Computed values

FeAuAl2 (P4/mmm)
functional: DFT (r2SCAN)
K0: 142 GPa

ordered SiSe0.5S1.5 (Cm)
functional: r²SCAN+rVV10
single-crystal elastic constant C44: 3.3 GPa
single-crystal elastic constant C55: 4.5 GPa
single-crystal elastic constant C66: 3.3 GPa
single-crystal elastic constant C15: -4.5 GPa
single-crystal elastic constant C25: 3.2 GPa
single-crystal elastic constant C35: 4.5 GPa

NaBiMoReO8 (I-4)
functional: r²SCAN+U
formation energy: -1.9 eV atom⁻¹

ordered Rb0.5K0.5TlPb (P4mm)
functional: DFT (r2SCAN)
Tl–Pb nearest-neighbor distance: 3.26 Å
K–Tl nearest-neighbor distance: 3.63 Å
Rb–Tl nearest-neighbor distance: 3.67 Å